According to HSE06 hybrid DFT, monoclinic ordered Zr0.5Ti1.5VC3 (space group C2/m, #12) has a DOS near E_F (about ±0.4 eV) of 0.259 states/eV per atom.
According to DFT (PBEsol), N substituting for O (next to 1 Cd and 3 Zn) in Mg2CdZnO4 (space group P3m1) (1 in 16) has a substitutional energy of 4.30 eV.
At the HSE06 hybrid DFT level, monoclinic Ca4Mg2Co3Rh (space group C2, #5) shows a net spin moment of 0.54 μB per atom.
According to HSE12, orthorhombic Mg3Hf2TiPd6 (space group Cmmm, #65) has a calculated E_g of 0.00 eV.
At the DFT-LDA level, a neutral copper vacancy (VCu) in tetragonal AgCuAl3 (space group I4mm, #107) (45-atom supercell) (remark: doubtful) shows a DOS near E_F (about ±0.4 eV) of 0.344 states/eV per atom.
According to DFT (PBEsol), Nb substituting for In (site 1 of 2) in monoclinic InVO4 (space group C2/m) (12.5% Nb) has a total magnetization of the cell of 2 μB and a maximum local spin moment of 0.366 μB.
According to r2SCAN meta-GGA, tetragonal Mg8Pd19AuP8 (space group I4/mmm, #139) has a DOS near E_F (about ±0.4 eV) of 0.216 states/eV per atom.
At the HSE06 hybrid DFT level, a molybdenum-for-niobium substitution (MoNb) in monoclinic Ta6Nb2CN3 (space group P2/m, #10) (1/4 substitution) shows a substitutional energy of 1.17 eV.
According to r2SCAN meta-GGA, a neutral barium vacancy (VBa) (12-fold site) in monoclinic Ba3Al2Sn3 (space group P21/m, #11) (32-atom supercell) has an average outward breathing displacement of the defect's nearest neighbours of -0.024 Å and a largest displacement of a host atom of 0.319 Å.
At the DFT (PBEsol) level, tetragonal TaCu5 (space group P4/mmm, #123) shows a DOS near E_F (about ±0.2 eV) of 0.498 states/eV per atom.
At the HSE06 hybrid DFT level, orthorhombic Zr5CN4(010) (space group Immm, #71) (t_film = 9.1 Å) shows an electron work function of 2.12 eV.
At the r²SCAN+rVV10 level, W3Se2 (space group I4/mmm) shows a calculated E_g of 0.00 eV.
According to DFT (PBEsol), a neutral Co interstitial in YbCoIn5 (space group P4/mmm) (28-atom cell) has a spin polarisation near the Fermi level of -3.12 % and a maximum local spin moment of 0.670 μB.
According to r2SCAN meta-GGA, trigonal FeCo3Ni8(10-10) (space group P-31m, #162) (t_film = 11.0 Å) (remark: doubtful: it includes the strain energy of another functional's geometry) has a surface energy γ of 2.60 J/m2.
According to HSEsol, tetragonal MgZn2Al2(100) (space group I4/mmm, #139) (t_film = 11.6 Å) has an electron work function of 4.36 eV.
According to r2SCAN meta-GGA, a neutral Ni-on-Al antisite in Ni3Cu2Al (space group P-3) (36-atom cell) has an average outward breathing displacement of the defect's nearest neighbours of -0.025 Å and a largest displacement of a host atom of 0.040 Å.
At the r2SCAN meta-GGA level, HfV3Bi2 (space group Cmcm) (remark: doubtful) shows a volume per atom of 20.7 A^3/atom.
At the r²SCAN+D3(BJ)-ATM level, orthorhombic CaTiO3 (space group Pnma, #62) shows a calculated widest band gap in the vicinity of the Fermi level of 2.839 eV and a calculated HOMO-LUMO gap of 2.839 eV. Measurements on it find a band gap of 3.6 eV (orthorhombic).
According to TASK, the (010) surface of Ta3Mo (space group Immm) (9.2 Å film) has a calculated E_g of 0.00 eV.
At the r2SCAN meta-GGA level, a neutral Cu vacancy in CaCuF6 (space group R-3) (32-atom cell, from the pure elements) shows an energy of formation of 8.94 eV.
At the r2SCAN meta-GGA level, a substitutional indium dopant (InAu) in Au (1/27 substitution) shows a cell length a of 4.134 Å, an average of the 12 shortest interatomic distances from the doping site of 2.924 Å and a volumetric strain based on volume per atom of 0.545 %.
At the r2SCAN meta-GGA level, rhombohedral RbK4CuSb2 (space group R-3m, #166) shows an electron band mass of 0.22 m₀.
At the TASK level, 3R-CuInO2 shows a calculated widest band gap in the vicinity of the Fermi level of 1.215 eV and a calculated HOMO-LUMO gap of 1.215 eV.
At the WC level, Rb2WClBr5 (space group I4mm) (remark: doubtful: a missing or small moment may come from starting with too little spin, or none) shows a DOS near E_F (about ±0.4 eV) of 0.811 states/eV per atom.
At the optB86b-vdW+SOC level, rhombohedral Cr2CoGaO6 (space group R3, #146) shows a maximum local spin moment of 2.782 μB and a largest magnitude of the atomic orbital moment μ_L of 0.030 μB.
According to DFT (PBEsol), monoclinic ordered PdGe0.5Si0.5(100) (space group P21, #4) (t_film = 9.8 Å) has an electron work function of 4.58 eV.
At the DFT (PBEsol) level, orthorhombic CrIr5 (space group Cmmm, #65) shows an incompressibility of 362 GPa.
According to WC, a rhodium-for-aluminum substitution (RhAl) in cubic Ca4Al6O13 (space group I-43m, #217) (1/12 substitution) (remark: doubtful: it includes the strain energy of another functional's geometry) has a substitutional energy of 7.90 eV.
At the r2SCAN meta-GGA level, orthorhombic HfTiZrNi4Si4 (space group Imm2, #44) shows a G_VRH of 118.6 GPa, a Young's modulus (Voigt–Reuss–Hill average) of 293.3 GPa, an energy relative to the composition-weighted average of Hf2ZrNi4Si4 and Ti2ZrNi4Si4 in their Immm forms of 4.729 meV per atom, a Poisson's ratio (Voigt–Reuss–Hill average) of 0.237, a longitudinal wave speed c_L in a polycrystal of 6.817 km/s and a transverse acoustic velocity v_T in polycrystalline form of 4.004 km/s.
At the r2SCAN meta-GGA level, a fluorine-for-boron substitution (FB) in tetragonal Cr2B (space group I4/mcm, #140) (1/8 substitution) shows a cell length a of 5.128 Å, a cell length c of 4.297 Å, an average of the 10 shortest interatomic distances from the doping site of 2.280 Å and a volumetric strain based on volume per atom of 1.971 %.
According to PBEsol+DMFT, D03 Fe3Ga (space group Fm-3m) has a largest long-lived d-shell local moment in the paramagnetic state of 2.267 μB and a maximum equal-time d-shell moment of 2.570 μB.
According to LDA+U, a selenium-for-titanium substitution (SeTi) in ilmenite-type NiTiO3 (1/8 substitution) (remark: not the ground state) has a total magnetization of the cell of 16 μB and a maximum local spin moment of 1.721 μB.